| Crystal | Symmetry | Case | Method | Remark | Result |
|---|---|---|---|---|---|
| ordered Ba$_{0.25}$Ca$_{0.75}$O | C2/m | - | GGA-PBEsol | - | shortest Ba–neighbor distance in the first coordination shell 2.616 Å; longest Ba–neighbour distance in the first coordination sphere 2.643 Å |
| ordered BaSc$_2$Hf$_{0.5}$Zr$_{0.5}$O$_6$ | Pm | - | GGA-PBEsol | - | shortest Ba–neighbor distance in the first coordination shell 2.499 Å; longest Ba–neighbour distance in the first coordination sphere 2.806 Å |
| Ba$_2$HfS$_4$ | I4/mmm | +1.5% biaxial strain in the (100) plane | GGA-PBE | doubtful | shortest Ba–neighbor distance in the first coordination shell 3.147 Å |
| BaLa$_2$TiO$_6$ | R32 | at 8 GPa | GGA-PBE | doubtful | shortest Ba–neighbor distance in the first coordination shell 2.448 Å; longest Ba–neighbour distance in the first coordination sphere 2.448 Å |